First-principles data

HSE06 hybrid DFT gives a neutral missing zinc atom (site 2 of 2) in monoclinic Cd3HgZn2Se6 [Cm] (36 atoms per supercell) a computed largest energy gap near the Fermi level of 1.454 eV and a computed HOMO-LUMO energy gap ΔEHL of 0.000 eV.
r2SCAN meta-GGA predicts that orthorhombic In3AlPAs3 [Pmm2] has an average electron effective mass of 0.06 mₑ.